[ωB97M(2)//PBE0-D3(BJ)] gaseous CoF: energy of the quintet relative to the triplet = 25.0 kJ/mol
[r²SCAN-D4//PBE0-D3(BJ)] gaseous Ta(NMe2): energy of the quintet relative to the triplet = 15.9 kJ/mol, triplet → BS singlet spin-state energy ΔE = 24.0 kJ/mol
[ωB97M-V//PBE0-D3(BJ)] gaseous TaI (remark: spin-orbit coupling is treated only roughly; a ground state's spin is unsure): energy of the quintet relative to the triplet = 7.4 kJ/mol, triplet → BS singlet spin-state energy ΔE = 29.7 kJ/mol
[PBE0-D3(BJ)] gaseous TaCl (remark: spin-orbit coupling is treated only roughly; a ground state's spin is unsure): energy of the quintet relative to the triplet = -11.1 kJ/mol, triplet → BS singlet spin-state energy ΔE = 24.2 kJ/mol